Computed values

We ran PBEsol on BaSr2Mg (space group P4/mmm) and found that its elastic constant C13 is 11.88 GPa, its elastic constant C33 is 18.34 GPa, its elastic constant C44 is 12.81 GPa, its Drude plasma energy (mean over directions) is 2.739 eV, its Drude plasma energy (in the basal plane) is 2.846 eV and its Drude plasma energy (along c) is 2.511 eV.
We ran optB86b-vdW on tetragonal VNi (space group P4/mmm) and found that its elastic constant C13 is 153.0 GPa, its elastic constant C33 is 358.0 GPa, its elastic constant C44 is 137.2 GPa, its Poisson's ratio (Hill average) is 0.320, its longitudinal speed of sound in a polycrystal is 6.534 km/s and its transverse speed of sound in a polycrystal is 3.365 km/s.